First-principles data

Formula & Space group & Case & Method & Remark & Result \\
\hline
ordered Sn$_{0.5}$Ge$_{0.25}$Si$_{0.25}$ & R3m, rhombohedral & In$_\text{Ge}$ center, 14.3% In & LDA & - & mean density of states in a window of roughly ±0.4 eV centred on E$_F$ 0.171 states/eV per atom \\
CdSbSe$_3$ & - & neutral Vac$_\text{Se}$ center in a sheet, 30-atom cell & PBE & doubtful & ionization potential (IP) 5.60 eV \\